Calculated properties

compound & space group & method & result & lab value \\
\hline
ScHf2C3 (scandium hafnium carbide) & P-3m1, no. 164 & DFT (PBEsol) & lattice constant a 3.268 Å; lattice constant c 8.001 Å; density 9.830 g/cm³; mean distance to the nearest neighbour 2.293 Å; shortest distance between two atoms 2.276 Å & - \\
TaW3S8 & Cm & PBE+D3(BJ) & lattice constant a 12.00 Å; lattice constant b 3.199 Å; lattice constant c 11.09 Å; density 7.804 g/cm³; mean distance to the nearest neighbour 2.411 Å; β of the conventional cell 98.89 ° & - \\
InBi & F-43m & DFT (PBE) & lattice constant a 6.854 Å; density 6.681 g/cm³; mean distance to the nearest neighbour 2.968 Å; shortest distance between two atoms 2.968 Å & - \\
B20 CoSi & P213, no. 198 & DFT (PBE) & lattice constant a 4.441 Å; density 6.599 g/cm³; mean distance to the nearest neighbour 2.323 Å; shortest distance between two atoms 2.323 Å & a = 4.44 Å (FeSi type (B20)), density 6.5 g/cm³ (B20) \\